DFT results

Task: estimate the r2SCAN+rVV10 result for the band of the bend of OH bonded to Si (mixed with the Si-O stretch of OH bonded to Si; motion of the slab's own bonds; the higher in wavenumber of 2 such; one mode per cell) at the reacting site before the step O-SiMe3* + AlMe2(OiPr) → O-AlMe(OiPr)* + SiMe4 (earlier: SiMe3(NMe2) binds at O-H and loses NMe2 as HNMe2) on SiO2(101) (α-cristobalite, 4.9 single silanols/nm²) (1.6 nm² per periodic cell) (remark: not checked against measurements).
Answer: absolute IR intensity A per cell (E-field perpendicular to the surface) 0.2 km/mol

Q: What does DFT-PBEsol give for the band of the symmetric B-H stretch of BH2 bonded to two Si (one mode per cell) at the reacting site after the step BH3(g) → BH2* + H* (at neighbouring atoms of two dimers in one row (bare Si and bare Si)) on Si(001)-2×1 with all other surface sites capped by H (2.4 nm² per periodic cell) (remark: not checked against measurements; the product may have lower forms)?
A: The absolute IR intensity A per cell (E-field perpendicular to the surface) is 2.2 km/mol.